Calculated properties

* ZrO2 in the tetragonal P42/nmc phase with 3.12% magnesium and 3.12% tungsten substitution on the cation sublattice, zero external stress, random alloy modelled by one Zr30MgWO64 SQS: DFT (LDA) (remark: the same calculation in r2SCAN+rVV10 missed its lab check) ε_r^S (static, mean) 45.2, smallest eigenvalue of the static ε_r tensor at zero strain change 22.7, ε_2^S (static, ε_1^S ≤ ε_2^S ≤ ε_3^S, principal values) 53.1, greatest principal value of the static relative permittivity tensor at zero strain change 59.7
* Si dangling bond with three Si back-bonds near the SiO2/Si0.75Ge0.25(001) interface, the Si0.75Ge0.25 strained to Si, 0.8 Å into the Si0.75Ge0.25 from interface 2, total charge 0, reaction: Si• + HF → Si-F + H: r2SCAN+rVV10 + transition-state theory with a kT/h prefactor (remark: one path at one site in one model; the released atom ends up bonded, not free; the products have a lower arrangement; not checked against measurements) log10 of the ZPE-corrected reverse rate constant in s⁻¹ at 125 °C -3.7, log10 of the ZPE-corrected reverse rate constant in s⁻¹ at 400 °C 3.3
* amorphous In-Ga-Zn oxide (In:Ga:Zn = 1:3:6), O atom (bonded to 2 In, 1 Ga and 1 Zn; 3.34 Å from the defect) at an O vacancy holding two H (charge +2; as one H on metal and a hydroxyl; the missing O was bonded to 1 In, 1 Ga and 1 Zn; nearest metals Ga at 2.1 Å, Zn at 2.5 Å, In at 2.7 Å, Zn at 3.3 Å and Ga at 3.5 Å): LAK on r2SCAN geometries (remark: such values missed their lab check; a learned potential made the glass) C_Q (e²qQ/h) of ¹⁷O 4.07 MHz
* t-ZrO2 (101) slab in vacuum (P42/nmc, 5 cation layers), Miller indices referred to a 3.6 × 3.6 × 5.2 Å cell, clean surface: r2SCAN+rVV10 (remark: the same calculation in HSE06 missed its lab check; the k-mesh can miss a band edge) bulk-referenced ionization potential (average of the two surfaces) 7.58 eV
* attack of H3PO4 in water that splits the Al–O bond of the anionic aluminum silicate model cluster [Al(OH)3–OSi(OH)3]⁻, 3 additional explicit H₂O, etchant at 1 mol L⁻¹, path starting with binding of the new group at the metal center: ωB97M-V/SMD//B3LYP-D4 (remark: this method missed its lab check; includes the metal's uptake of water; the metal may hold too few waters; forms with a further bridge, which can be much lower, were left out) electronic complexation energy (reactant complex minus separated reactants) -97.6 kJ mol⁻¹, ΔE_elec of TS1 (Al-O formation) vs. separated reactants -78.7 kJ mol⁻¹, electronic energy change from the separated reactants to the first intermediate (metal bearing a new group other than water, bond still intact) -122.1 kJ mol⁻¹, electronic energy of the transition state involving 2 hydrogen transfers (TS2) referenced to the infinitely separated reactants -89.9 kJ mol⁻¹, ΔE_elec (separated reactants → Int2, bond intact, new metal-bound group other than H2O) -105.6 kJ mol⁻¹, electronic energy ΔE of the third TS (rupture of the Al–O bond) measured from the isolated reactants -90.5 kJ mol⁻¹
* amorphous In-Zn oxide (In:Zn = 1:1), Zn atom (bonded to 4 O at 1.91 to 2.02 Å), defect-free, quenched sample 3: HSE06 on r2SCAN geometries (remark: such values missed their lab check; a learned potential made the glass) C_Q(⁶⁷Zn) 11.5 MHz
* one excess H2O in molecular or dissociated (2 OH) form in a-InGaZnO4 with its density lowered to 5.53 g/cm³, at a site beside a void where it rests at charge 0 as two hydroxyls, with O bonded to Ga at 1.97 Å, In at 2.15 Å, and O bonded to Ga at 1.93 Å, In at 2.16 Å: DFT-HSE06 (remark: a learned potential made the glass; not checked against measurements, and a related check on crystals missed; one site in one model) energy of the hydroxyl pair with respect to the undissociated molecule -0.02 eV
* hydroxylated α-cristobalite SiO2(101) (single silanols, 4.9 OH/nm²), Al atom (bonded to 2 C and Cl, and to O of the surface) of intact adsorbed AlMe2Cl, θ = 0.61 nm⁻²: PBEsol ΔSCF on r2SCAN+rVV10 geometries (remark: its lab check passed, but had no case like this; its calibration, in a metal, may not carry over) binding energy E_b of the aluminum 2p3/2 level with respect to the vacuum level of the surface without adsorbates (calibrated to one measured line) 79.12 eV
* the gas-phase dissociation PtF3⁺ → PtF2⁺ + F: ωB97M-V//ωB97X-D3(BJ) (remark: not checked against measurements; a ground state's spin is unsure) reaction energy for dissociation at 0 K 1.90 eV
* α-AlF3(01-12), six-coordinated site, ligand transfer F* + AlCl(CH3)2 → CH3* + AlFCl(CH3), which hands CH3 to a top Al atom (originally bonded to 6 F), in-plane supercell area: 1.92 nm2: transition-state theory on rev-vdW-DF2//r2SCAN+rVV10 (remark: r2SCAN+rVV10 missed its lab check on barriers; a higher saddle may lie on the way; a lower path may exist; the barrier may be largely the molecule's release from another site; the products lie above the transition state; the saddle may be that of another motion) log10 of the unimolecular rate constant in s⁻¹ at 150 °C, adsorbed state to transition state -4.1, log10 of the unimolecular rate constant in s⁻¹ at 250 °C, adsorbed state to transition state -1.0, log10 of the unimolecular rate constant in s⁻¹ at 350 °C, adsorbed state to transition state 1.1
* substitutional nitrogen impurity (N_O) in amorphous In-Ga-Zn-O of composition In:Ga:Zn = 1:2:1, O site, d(O–Zn) = 1.93, 1.94, 2.01 Å and d(O–Ga) = 2.02 Å in the defect-free cell: DFT-r2SCAN (remark: a learned potential made the glass; not checked against measurements, and a related check on crystals missed; one site in one model) reaction energy for filling the oxygen vacancy with ½N2 (charge state 0 → -1, Fermi level at the CBM, negative if favorable) 0.84 eV, reaction energy for filling the oxygen vacancy with ½N2 (charge state +2 → -1, Fermi level at the CBM, negative if favorable) 1.53 eV
* amorphous 4:2:3 indium-gallium-zinc oxide, O atom (bonded to 3 In and 1 Ga; 3.86 Å from the defect) at interstitial H (charge -1; as H on metal; nearest metals In at 1.8 Å, In at 2.2 Å, Zn at 2.4 Å, In at 2.5 Å and In at 3.1 Å): HSE06 on r2SCAN geometries (remark: such values missed their lab check; a learned potential made the glass; usually not the lowest form at this charge) C_Q (e²qQ/h) of ¹⁷O 1.49 MHz
* CO on RuAl(100) with Al termination and an I precoverage of 5.6 per nm², periodic surface cell of 1.07 square nanometres: optB88-vdW//rev-vdW-DF2 (remark: the same calculation in rev-vdW-DF2 missed its lab check on clean surfaces; the surface itself rearranges) ΔE_ads (negative for stable adsorption) -1.02 eV, adsorption energy difference from the bare surface (positive if weaker) -0.15 eV
* amorphous 5:1:6 indium-gallium-zinc oxide, O atom (neighbours In at 2.09 Å (which has 6 O), In at 2.14 Å (4 O), In at 2.19 Å (6 O), In at 2.38 Å (6 O); 3.1 Å from the defect) at an O vacancy (charge +1; the missing O was bonded to 4 In; nearest metals In at 1.7 Å, In at 2.2 Å, In at 2.3 Å, In at 2.4 Å and Zn at 3.7 Å): LAK on r2SCAN geometries (remark: a learned potential made the glass; it may ionize in a larger cell; this form is never the stable one in HSE06) l = 0 component of the spin population in the atom's PAW augmentation sphere 0.005 electrons, n_p↑ − n_p↓ within the atomic PAW sphere 0.037 electrons
* the Σ33 (225)[1-10] symmetric tilt grain boundary in CsCl-type IrAl: RPBE (remark: not checked against measurements) grain-boundary energy, γ_GB 1.164 J m⁻²
* the reaction Ru(acac)3* + H* → Ru(acac)2* + Hacac* on Ru(10-15), Hacac: acetylacetone (enol), acac: acetylacetonate: r2SCAN+rVV10//rev-vdW-DF2 (remark: the same calculation in rev-vdW-DF2 missed its lab check; a lower path, on which other bonds change too, may exist; the barrier may be far too high, as the path may not begin at the reactant's lowest pose; only an estimate, as no saddle converged) activation barrier with respect to the separately adsorbed reactants 1.93 eV
* calcium palladium phosphide (CaPd2P2) [#139], at the r2SCAN equilibrium geometry: PBEsol + Boltzmann transport with a constant mean free path (remark: the same calculation in r2SCAN missed its lab check; the mean Hall coefficient's sign depends on the scattering that is assumed) ordinary Hall coefficient R_0 at 295 K in a weak field parallel to a (negative for electron-like carriers) -0.027 ×10⁻¹⁰ m³/C, low-field ordinary Hall coefficient R_H at 295 K for B ∥ c 0.481 ×10⁻¹⁰ m³/C, low-field ordinary Hall constant at 295 K, averaged over field directions (positive if hole-like) 0.143 ×10⁻¹⁰ m³/C
* an extra Ru atom in amorphous Ta50N32O18, relaxed from the largest voids, mean over sites: DFT-r2SCAN (remark: this method missed its lab check; a learned potential made the glass; other atoms move most in some hops; the glass settled further at some sites; single hops understate the barrier to diffusion) lowest barrier for a single hop 1.69 eV, dissolution energy at the saddle point of the lowest-barrier hop, relative to bulk Ru 2.24 eV
* one Cu atom on free-standing monolayer 1H-MoSe2 with a vacancy of one Mo and all its six Se neighbours: rev-vdW-DF2 on r2SCAN+rVV10 geometries (remark: the same calculation in r2SCAN+rVV10 missed its lab check; the empty opening is metastable) E_b at the lowest-energy site, relative to the free atom (positive = bound) 4.06 eV, energy at the most stable site relative to an adatom on the pristine sheet -2.84 eV
* OH/H-terminated Si(100)-(2×1), one of each per dimer, with all OH groups on the same side of the dimer row, reaction O-H* + SiH2(NEt2)2 → O-SiH2(NEt2)* + HNEt2 (first ligand exchange), 1.18 nm² simulation cell: r2SCAN+rVV10 (remark: not checked against measurements) ΔE_ads before reaction (negative if bound) -0.82 eV, ΔE_rxn from the separated reactants to the separated products -0.87 eV, reaction energy from separated reactants to separated products, best site found -1.09 eV, E_rxn with the gaseous product still adsorbed, relative to the separated reactants -1.34 eV, desorption energy of the gas-phase product 0.48 eV
* H-covered GaN(0001), strained by −3.0% in its plane, reaction H* + H* → H2(g) (recombinative desorption) at two neighbouring top atoms (Ga-H and Ga-H), H adatoms at 0.75 per surface atom, 0.99 nm² cell: transition-state theory on r2SCAN+rVV10 (remark: this method missed its lab check on barriers) log₁₀ of the first-order rate constant for barrier crossing at 700 °C, in s⁻¹ 1.0, log₁₀ of the first-order rate constant for barrier crossing at 900 °C, in s⁻¹ 3.3, log₁₀ of the first-order rate constant for barrier crossing at 1100 °C, in s⁻¹ 5.0
* SiGe (F-43m) with B on 3.12% of the Si sites (7.3×10²⁰ cm⁻³), ordered alloy, periodic array of neutral dopants, at the undoped r2SCAN lattice, no spin-orbit coupling: TASK on r2SCAN geometries (remark: not checked against measurements) E_c(L) − E_CBM in the undoped host 0.541 eV, doping-induced shift of the L valley relative to the conduction band edge -0.034 eV
* gas-phase reaction MoCl5(AsH3) → MoCl5 + AsH3: ωB97M(2)//PBE0-D3(BJ) (remark: this method missed its lab check) bond dissociation enthalpy (BDE) at 298 K 51.6 kJ mol⁻¹
* (010) 180° DW in polar Pca21-phase HfO2, no reversal of the tetragonal pattern, no shift of the polar layers, a strained 0% and b strained -3% in the plane normal to the polar axis: r2SCAN+rVV10 (remark: not checked against measurements) domain wall energy 515.4 mJ/m², wall-migration barrier for the entire wall advancing one step, each O staying in its own cation tetrahedron 101.8 mJ/m², threshold electric field for barrierless motion of the entire domain wall at 0 K (O stays in its cation tetrahedron) 5.2 MV/cm, polarization change across the domain wall, O staying in its cation tetrahedron 118.8 μC/cm2, wall-normal expansion 12 pm
* aqueous cleavage of the Si-O bond of Si(C2H5)(OH)2-OSiH3 (a cluster model of a low-k film or a silane's monolayer) by HF, 3 additional explicit water molecules, 1 M etchant, associative mechanism: ωB97M-V/C-PCM//B3LYP-D4 (remark: this method missed its lab check) activation free energy at 25 °C (largest rise from the reactants or any earlier minimum) 75.8 kJ mol⁻¹, log10(k_Eyring/s⁻¹) per bond at 25 °C with 1 mol/L etchant -0.5
* a free-standing (101) film of 7 cation layers cut from rutile (P42/mnm) TiO2, bare: one-shot HSE06 on r2SCAN+rVV10 orbitals and geometries (remark: this method missed its lab check; the k-mesh can miss a band edge) bulk-referenced ionization potential (average of the two surfaces) 7.58 eV
* SiCl2N(CH3)2* → N(CH3)2* + SiCl2* on Si-terminated NiSi2(111): rev-vdW-DF2 N–Si distance in the transition state, breaking bond 2.74 Å, ν‡ (magnitude of the imaginary frequency, fixed slab) 70 cm^-1, Bader charge on the adsorbate in the transition state (net) -0.64 e, zero-point vibrational energy correction to the forward reaction barrier -0.02 eV
* amorphous 2:1:2 indium-gallium-zinc oxide, Zn atom (bonded to 4 O; 2.76 Å from the defect) at an O vacancy holding two H (charge +2; as one H on metal and a hydroxyl; the missing O was bonded to 3 In and 1 Ga; nearest metals Ga at 1.8 Å, In at 2.3 Å, In at 2.5 Å, In at 2.5 Å and Ga at 3.6 Å): DFT-r2SCAN (remark: such values missed their lab check; a learned potential made the glass) C_Q(⁶⁷Zn) 17.1 MHz, electric field gradient asymmetry parameter 0.77
* reaction SiBr4* → SiBr3* + Br* on Si-terminated ZrSi2(021) (axes c < a < b): r2SCAN+rVV10//rev-vdW-DF2 (remark: the same calculation in rev-vdW-DF2 missed its lab check) energy barrier for the surface reaction from the adsorbed initial state 0.26 eV, transition-state level on the energy profile, with the gas-phase reactant as zero -0.24 eV
* 4H-SiC [#186], substitutional Mg on the Si site, 4H polytype, charge 0, spin 1, on the quasi-cubic site of Si, about Cs symmetry, nucleus: C with 4 Si at 1.88 to 1.90 Å, 5.47 Å from the atom with the most spin, mean of 2 alike: r2SCAN on HSE06 geometries site spin magnetisation (Voronoi-cell integration) 0.083 electrons
* polar orthorhombic (Pca21) HfO2 with Ce on 6.25% of the cation sites, (001) film at +3% biaxial strain, one quasi-random Hf30Ce2O64 cell, single domain, axis 1 the long one and 3 along the polarization as counted from fluorite: DFT-r2SCAN (remark: not checked against measurements) piezoelectric charge constant d33,f of a clamped film, perpendicular to the film plane -9.84 pm/V
* one Cu atom on free-standing pristine graphene: rev-vdW-DF2 on r2SCAN+rVV10 geometries (remark: not checked against measurements) energy barrier for passing through the monolayer from the landing site 8.30 eV